| crystal | space group | case | method | remark | result |
|---|---|---|---|---|---|
| ScF3(100) at its sixfold site | - | reaction ScCl2* + F* + SiCl4(g) → ScCl3* + SiFCl3(g) at a top Sc atom (originally bonded to 6 F), 1.62 nm² cell | r2SCAN+rVV10 | not checked against measurements; a state may be metastable | ΔE$_{rxn}$ for the ligand-uptake step 0.06 eV |
| vacancy of Se beside a vacancy of Se in free-standing monolayer PdSe2 (pentagonal) | - | - | r2SCAN+rVV10 | not checked against measurements | pair binding energy for neutral defects (energy released on pairing) -0.39 eV |
| gas-phase dissociative ionization e⁻ + SiMe(OEt)3 → SiMe(OEt)2 + OEt⁺ (rearranged) + 2 e⁻ | - | - | PBE0-D3(BJ)//ωB97X-D3(BJ) | not checked against measurements | reaction threshold energy from thermochemistry at 0 K 11.31 eV |
| B filling a single Ni vacancy 3.8 Å beneath the δ-Ni$_2$Si(100) surface with Ni termination | - | B relaxes to an off-site position, axes chosen so that b < a < c | RPBE on rescaled rev-vdW-DF2 geometries | the same calculation in rev-vdW-DF2 missed its lab check on pure metals; the clean slab may be magnetic | formation energy of substitutional B on the Ni site relative to BH$_3$(g) − 3/2 H$_2$(g) and ferromagnetic Ni(s) 0.53 eV |
| I atom elimination from SiFClBrI upon gas-phase electron capture to leave the SiFClBr⁻ anion | - | - | PBE0-D3(BJ)//ωB97X-D3(BJ) | not checked against measurements | reaction threshold energy from thermochemistry at 0 K 0.34 eV |
| clean W(110) | - | reaction Hf(OiPr)4 → Hf(OiPr)3* + OiPr* (Hf(OiPr)4 = tetraisopropoxohafnium) at a full inhibitor layer of acetic acid (bound by AcOH → C2H3O2* + ½ H2; 7.4 per nm²), less one molecule per cell,, 1.48 nm² supercell | r2SCAN+rVV10 | the inhibitors move aside, over an unknown barrier | net Bader charge of the reacting W atom at the TS 0.05 e; net Bader charge of the reacting Hf atom at the TS 2.64 e; net Bader charge of the reacting O atom at the TS -1.18 e |
| clean Ru(0001) | - | reaction NiCp2 → C10H9Ni* + H* (by C-H scission; NiCp2 = bis(cyclopentadienyl)nickel), 1.01 nm² supercell | r2SCAN+rVV10 | crowded by its periodic images | net Bader charge of the reacting C atom at the TS -0.26 e; net Bader charge of the reacting H atom at the TS -0.04 e |
| Cu | Fm-3m | free-standing 0.76 nm thick (110) film, 6 atomic layers | RPBE on rescaled r2SCAN geometries | not checked against measurements | formation energy per atom relative to the parent bulk crystal at 0 K 0.261 eV per atom; effective surface energy γ$_{eff}$ at 0 K (excess energy per nominal area) 1.31 J/m2 |